## Ge2Sb2Te5 (space group Cm), (010) surface, 12.2 Å film
WC results
remark: doubtful: it includes the strain energy of another functional's geometry
E$_{surf}$: 0.27 J m⁻²

## orthorhombic ordered PtGe$_{0.5}$Si$_{0.5}$ (space group No. 26), (010) facet, 11.9 Å film
revPBE results
remark: doubtful: it includes the strain energy of another functional's geometry
E$_{surf}$: 1.49 J m⁻²

## rhombohedral ScAlO$_{3}$ (space group No. 161), (11$\bar{2}$0) facet, 7.5 Å film
MACE-MPA-0 (machine-learned potential) results
E$_{surf}$: 1.41 J m⁻²

## orthorhombic ZrGeTe$_{4}$ (space group No. 36), (110) facet, 7.7 Å film
DFT-LDA results
remark: doubtful: it includes the strain energy of another functional's geometry
E$_{surf}$: 0.70 J m⁻²

## orthorhombic ordered Ba$_{0.5}$Ca$_{0.5}$Si$_{2}$ (space group No. 20), (110) facet, 13.0 Å film
WC results
remark: doubtful: it includes the strain energy of another functional's geometry
E$_{surf}$: 0.79 J m⁻²

## L10 NiFe, (101) facet, 10.1 Å film
PET-OMat-S (machine-learned potential) results
E$_{surf}$: 2.15 J m⁻²

## cubic RbF (space group No. 225), (001) facet, 13.7 Å film
GGA-PBE results
E$_{surf}$: 0.16 J m⁻²

## SnGeTe2 (space group C2/m), (11-20) surface, 4.3 Å film
GGA-PBEsol results
E$_{surf}$: 0.27 J m⁻²

## orthorhombic ordered W$_{0.5}$Mo$_{0.5}$Si$_{2}$ (space group No. 67), (110) facet, 7.9 Å film
PW91 results
remark: doubtful: it includes the strain energy of another functional's geometry
E$_{surf}$: 2.35 J m⁻²

## orthorhombic InB$_{2}$P$_{3}$ (space group No. 44), (100) facet, 5.1 Å film
GGA-PBEsol results
E$_{surf}$: 1.06 J m⁻²

## tetragonal PtCdPb (space group No. 129), (100) facet, 9.5 Å film
GGA-PBE results
E$_{surf}$: 0.53 J m⁻²

## rhombohedral HfSn (space group No. 166), (11$\bar{2}$0) facet, 8.0 Å film
GGA-PBEsol results
E$_{surf}$: 1.25 J m⁻²

## KLiNb2Se4 (space group P-3m1), (11-20) surface, 8.8 Å film
PET-OMat-S (machine-learned potential) results
E$_{surf}$: 0.82 J m⁻²

## L10 NiPt (space group No. 123), (110) facet, 9.5 Å film
GGA-PBEsol results
E$_{surf}$: 2.43 J m⁻²

## NbSn2 (space group Fddd), (010) surface, 7.4 Å film
r²SCAN results
remark: doubtful: it includes the strain energy of another functional's geometry
E$_{surf}$: 1.21 J m⁻²

## ε-Au$_{3}$In, (100) facet, 9.4 Å film
GGA-PBEsol results
E$_{surf}$: 0.85 J m⁻²

## ε-FeSi-type NiSi, (001) facet, 6.8 Å film
GGA-PBE results
E$_{surf}$: 0.86 J m⁻²

## orthorhombic ordered Ga$_{0.8}$Al$_{0.2}$Sb (space group No. 44), (100) facet, 8.8 Å film
GGA-PBE results
E$_{surf}$: 0.47 J m⁻²

## tetragonal BPS$_{4}$ (space group No. 82), (100) facet, 10.6 Å film
r²SCAN results
E$_{surf}$: 0.65 J m⁻²

## cubic MgLuLi$_{2}$ (space group No. 225), (110) facet, 7.5 Å film
WC results
remark: doubtful: it includes the strain energy of another functional's geometry
E$_{surf}$: 0.89 J m⁻²

## trigonal Al$_{3}$As$_{2}$Sb (space group No. 156), (11$\bar{2}$0) facet, 4.1 Å film
PET-OMat-S+D3(BJ) (machine-learned potential) results
E$_{surf}$: 0.71 J m⁻²

## chalcopyrite CuAlS2 (space group I-42d), (110) surface, 3.7 Å film
GGA-PBEsol results
E$_{surf}$: 0.51 J m⁻²

## beta-cristobalite SiO$_{2}$ (space group No. 122), (110) facet, 8.9 Å film
GGA-PBE results
E$_{surf}$: 1.90 J m⁻²
lab value: SiO2 (amorphous): mean surface energy = 0.259 J/m² (296 K, surface in air, HF solution calorimetry)

## IrAl3 (space group R-3m), (11-20) surface, 8.6 Å film
r²SCAN results
E$_{surf}$: 1.62 J m⁻²

## monoclinic HfNb$_{3}$Ti$_{2}$C$_{6}$ (space group No. 12), (100) facet, 13.3 Å film
AM05 results
remark: doubtful: it includes the strain energy of another functional's geometry
E$_{surf}$: 1.86 J m⁻²

## rhombohedral LaAgO$_{2}$ (space group No. 166), (11$\bar{2}$0) facet, 5.7 Å film
PBE+D3(BJ) results
remark: doubtful: it includes the strain energy of another functional's geometry
E$_{surf}$: 0.94 J m⁻²

## B-Ta$_{2}$O$_{5}$, (001) facet, 13.4 Å film
GGA-PBEsol results
E$_{surf}$: 1.69 J m⁻²

## trigonal ordered Hg$_{0.5}$Zn$_{0.5}$S$_{0.5}$Se$_{0.5}$ (space group No. 156), (11$\bar{2}$0) facet, 6.1 Å film
MACE-MPA-0 (machine-learned potential) results
E$_{surf}$: 0.21 J m⁻²

## zinc-blende CdS (space group No. 216), (110) facet, 14.4 Å film
r²SCAN results
E$_{surf}$: 0.47 J m⁻²

## layered LiCoO2 (space group R-3m), (11-20) surface, 7.0 Å film
MACE-MPA-0 (machine-learned potential) results
E$_{surf}$: 1.40 J m⁻²

## trigonal InAl$_{2}$P$_{3}$ (space group No. 156), (11$\bar{2}$0) facet, 7.9 Å film
PET-OMat-S (machine-learned potential) results
E$_{surf}$: 0.72 J m⁻²

## h-BN-type MgO, (0001) facet, 6.3 Å film
GGA-PBE results
E$_{surf}$: 0.78 J m⁻²
lab value: MgO (Fm-3m): mean surface energy = 1 J/m² (298 K)